Q: What does harmonic transition-state theory on rev-vdW-DF2 give for the reaction Ru(acac)2(CO)2* → Ru(acac)2(CO)* + CO* on Ru(0001) precovered with 5.0 H per nm² (1.59 nm² cell, acac: acetylacetonate) (remark: this method missed its lab check on clean surfaces' barriers; the search may have missed a lower arrangement of the layer; may be too fast, as any rise to the separated fragments isn't counted)?
A: The log10(k1/s⁻¹), forward step, T = 200 °C is 11.6, the log10(k1/s⁻¹), forward step, T = 300 °C is 11.8 and the log10(k1/s⁻¹), forward step, T = 400 °C is 11.9.

Task: estimate the harmonic transition-state theory on RPBE//rev-vdW-DF2 result for MoBr* + H* -> Mo* + HBr* on molybdenum(321) (remark: no saddle, and the path may rise further).
Answer: log10 of the forward rate constant in site⁻¹ s⁻¹ at 200 °C and unit coverages -15.1, log10 of the forward rate constant in site⁻¹ s⁻¹ at 300 °C and unit coverages -10.0 and log10 of the forward rate constant in site⁻¹ s⁻¹ at 400 °C and unit coverages -6.4